Calculated properties

compound, symmetry, system, functional, lowest zone-centre optic mode frequency (negative when imaginary) [cm-1]
trigonal CdHgSSe, P3m1, +1.5% uniaxial strain along [11-20], PET-OMat-S (machine-learned potential), 31.35
Zn2AsBr, R3m, +2.25% uniaxial strain along [11-20], PET-OMAD-S (machine-learned potential), 37.56